r2SCAN+rVV10 predicts that AlN(0001) with 3 F per 4 outermost Al atoms, after adsorbing 6.0 HF per nm² (cell area 1.00 nm²) (remark: a rebuilt layer, which a real surface needn't reach; from a provisional projection; the polar slab has an unscreened field) has a mean ICOHP of the intact back bonds to F, N before the modification (lifted surface Al bonded to 2 F of the added atoms) of -5.48 eV and a mean ICOHP of the intact back bonds to F, N after the modification (lifted surface Al bonded to 2 F of the added atoms) of -4.80 eV.